DFT results

Calculations on the (110) B2 GaCo surface (slab: large) with the study of adsorption in BEEF-vdW (on RPBE's structures) yield a Bayesian error estimate σ for the adsorption energy of hydrogen (BEEF-vdW) of 0.09 eV, a Bayesian error estimate σ for the adsorption energy of sulfur (BEEF-vdW) of 0.19 eV and a BEEF-vdW ensemble uncertainty in the adsorption energy difference between H and S of 0.15 eV. With r2SCAN+rVV10, we obtain for Zr3Sc6CsTe12 (P-62m) a ΔEf of -1.30 eV per atom. Calculations on Pt9Si2As6 (Fm-3m) with r2SCAN+rVV10 yield a net magnetic moment μ of 0.00 μB/atom. With r2SCAN+rVV10, we obtain for LaSrAsTe (R3m) a mean atomic volume of 33.1 Å3/atom. With r²SCAN, we obtain for LiCsB2C14 (P2/m) a net magnetic moment μ of 0.00 μB/atom. With r2SCAN+rVV10, we obtain for high-temperature BaSiO3 a ρ_calc of 4.49 g/cm³, an energy relative to competing phases of 7 meV atom⁻¹ and a crystal binding energy relative to isolated atoms of 6.39 eV per atom. As measured, BaSiO3 (P212121) has a density of 4.399 g/cm³ (orthorhombic, 298 K). With r2SCAN+rVV10, we obtain for Au2BaO2 (I4_1/amd) a mean atomic volume of 18.7 Å3/atom. With r2SCANh, we obtain for BiAg47S24 (Amm2) a ΔEf of -0.14 eV per atom. Calculations on the (102) LiSi2BO6 surface (I-42d) with r²SCAN (remark: may be polar) yield a surface energy γ of 1.23 J m⁻². Calculations on SiTeS (I212121) with r2SCAN+rVV10 yield a net magnetic moment μ of 0.00 μB/atom. With r²SCAN, we obtain for Ni4W3Ta2 (I4mm) a bulk modulus B of 263 GPa. Calculations on Y7Ir16O48B (P31m) with r²SCAN (remark: the magnetic order is undecided) yield a maximum local magnetic moment of 0.64 μB, a magnetisation μ0M of 0.09 T and a FM stabilisation energy against the most favourable competing order of -2 meV per magnetic atom. Calculations on Ni3Co5B4 (Amm2) with r²SCAN yield a ρ_calc of 8.30 g/cm³, an energy relative to competing phases of 22 meV atom⁻¹, a crystal binding energy relative to isolated atoms of 5.40 eV per atom and a N(EF) of 0.47 per eV per atom. Calculations on RaNbO3 (Pm-3m) with r2SCAN+rVV10 yield a modulus of rigidity (G) of 104 GPa and a modulus of elasticity of 264 GPa. Calculations on RhGa13In2O24 (P-1) with r2SCANh yield a calculated E_gap with SO coupling of 2.61 eV. With r²SCAN, we obtain for TaThGaSrN3 (Cmcm) a net magnetic moment μ of 0.00 μB/atom.